Experiment gives Ta2O5 (phase not stated) a formation enthalpy of -3.0969 eV/atom (298 K). PBE gives ditantalum pentoxide in I4/mmm (remark: doubtful: it includes the strain energy of another functional's geometry) a formation energy from the elements of -2.83 eV atom⁻¹.